gallium- and scandium-doped Pca2_1 ZrO2 with the two dopants on 3.12% and 3.12% of the cation sites respectively and 1.56% of the O sites vacant for charge compensation, stress-free, one quasi-random Zr30GaScO63 cell, uniform polarization reversal with the polar and spacer layers swapping roles by r2SCAN (remark: not checked against measurements) → transition-state energy for polarization switching, relative to the initial polar state 34.5 meV per formula unit, energy difference between the reversed and initial states at fixed dopant positions 19.4 meV per formula unit, P_s = ΔP/2 along the c axis 45.5 μC/cm2
vacancy-compensated Mg-doped Pca2₁ ZrO2, Mg on 3.12% of cation sites and vacancies on 1.56% of O sites, (111) film at +1% biaxial strain, one quasi-random Zr31MgO63 cell, uniform polarization reversal with the polar and spacer layers swapping roles by PBEsol (remark: not checked against measurements) → transition-state energy for polarization switching, relative to the initial polar state 37.5 meV per formula unit, energy difference between the reversed and initial states at fixed dopant positions 16.6 meV per formula unit, P_s = ΔP/2 along the c axis 47.9 μC/cm2
Lu-substituted wurtzite Al0.75Sc0.25N (12.5% cation-site substitution), stress-free, one quasi-random Al30Sc12Lu6N48 cell, uniform polarization reversal through the layered hexagonal structure by HSE06 on r2SCAN+rVV10 geometries (remark: not checked against measurements) → transition-state energy for polarization switching, relative to the initial polar state 98.9 meV per formula unit
HfO2 (Pca2₁), (101) film at -2% biaxial strain, uniform polarization reversal through the tetragonal structure by r2SCAN (remark: not checked against measurements) → transition-state energy for polarization switching, relative to the initial polar state 84.1 meV per formula unit, P_s = ΔP/2 along the c axis 55.9 μC/cm2